Computed values

When Sr5Pd2Sn (I4/mcm) is calculated with DFT (r2SCAN) (remark: metallic, and in good metals electrons carry most of the heat), the K/G is 2.13, the longitudinal acoustic velocity is 3.27 km/s, the transverse elastic wave velocity vt is 1.76 km/s, the mean sound velocity vm is 1.96 km/s, the ΘD is 181 K and the minimum lattice thermal conductivity is 0.36 W m-1 K-1.
When HfNiY (P4/nmm, #129) is calculated with DFT (r2SCAN) (remark: metallic, and in good metals electrons carry most of the heat), the K/G is 2.52, the longitudinal acoustic velocity is 4.07 km/s, the transverse elastic wave velocity vt is 2.07 km/s, the mean sound velocity vm is 2.32 km/s, the ΘD is 249 K and the minimum lattice thermal conductivity is 0.59 W m-1 K-1.
When AlAsO4 (I41md) is calculated with DFT (r2SCAN), the K/G is 1.53, the longitudinal acoustic velocity is 9.23 km/s, the transverse elastic wave velocity vt is 5.46 km/s, the mean sound velocity vm is 6.04 km/s, the ΘD is 866 K and the minimum lattice thermal conductivity is 2.6 W m-1 K-1.
We ran DFT (r2SCAN) on AgAsGe₂O₆ (C2/c, #15) and found that its K/G is 2.36, its longitudinal acoustic velocity is 4.42 km/s, its transverse elastic wave velocity vt is 2.30 km/s, its mean sound velocity vm is 2.57 km/s, its ΘD is 323 K and its minimum lattice thermal conductivity is 0.89 W m-1 K-1.
When B₂CaHfO₆ (R-3, #148) is calculated with DFT (r2SCAN), the K/G is 2.03, the longitudinal acoustic velocity is 6.46 km/s, the transverse elastic wave velocity vt is 3.52 km/s, the mean sound velocity vm is 3.93 km/s, the ΘD is 522 K and the minimum lattice thermal conductivity is 1.5 W m-1 K-1.
When V₂Zn₃ (I4/mmm, #139) is calculated with DFT (r2SCAN) (remark: metallic, and in good metals electrons carry most of the heat), the K/G is 1.79, the longitudinal acoustic velocity is 5.26 km/s, the transverse elastic wave velocity vt is 2.98 km/s, the mean sound velocity vm is 3.31 km/s, the ΘD is 411 K and the minimum lattice thermal conductivity is 1.1 W m-1 K-1.
We ran DFT (r2SCAN) on Ge₄NbV (C2/m, #12) (remark: metallic, and in good metals electrons carry most of the heat) and found that its K/G is 1.26, its longitudinal acoustic velocity is 6.24 km/s, its transverse elastic wave velocity vt is 3.87 km/s, its mean sound velocity vm is 4.27 km/s, its ΘD is 511 K and its minimum lattice thermal conductivity is 1.3 W m-1 K-1.
When In₅RbS₈ (C2/m, #12) is calculated with DFT (r2SCAN), the K/G is 2.68, the longitudinal acoustic velocity is 3.83 km/s, the transverse elastic wave velocity vt is 1.91 km/s, the mean sound velocity vm is 2.15 km/s, the ΘD is 221 K and the minimum lattice thermal conductivity is 0.51 W m-1 K-1.
When FeLa₃S₇Si (P6₃, #173) is calculated with DFT (r2SCAN), the K/G is 2.27, the longitudinal acoustic velocity is 4.82 km/s, the transverse elastic wave velocity vt is 2.54 km/s, the mean sound velocity vm is 2.84 km/s, the ΘD is 300 K and the minimum lattice thermal conductivity is 0.69 W m-1 K-1.
We ran DFT (r2SCAN) on ordered TiPtGa₀.₅Al₀.₅ (P-6m2, #187) (remark: metallic, and in good metals electrons carry most of the heat) and found that its K/G is 2.78, its longitudinal acoustic velocity is 4.90 km/s, its transverse elastic wave velocity vt is 2.42 km/s, its mean sound velocity vm is 2.71 km/s, its ΘD is 325 K and its minimum lattice thermal conductivity is 0.88 W m-1 K-1.
We ran DFT (r2SCAN) on IrNiV (Cm, #8) (remark: metallic, and in good metals electrons carry most of the heat) and found that its K/G is 2.37, its longitudinal acoustic velocity is 5.67 km/s, its transverse elastic wave velocity vt is 2.95 km/s, its mean sound velocity vm is 3.30 km/s, its ΘD is 422 K and its minimum lattice thermal conductivity is 1.2 W m-1 K-1.
When Zr3FeRh2 (P4/mmm) is calculated with DFT (r2SCAN) (remark: metallic, and in good metals electrons carry most of the heat), the K/G is 3.49, the longitudinal acoustic velocity is 4.97 km/s, the transverse elastic wave velocity vt is 2.26 km/s, the mean sound velocity vm is 2.55 km/s, the ΘD is 293 K and the minimum lattice thermal conductivity is 0.79 W m-1 K-1.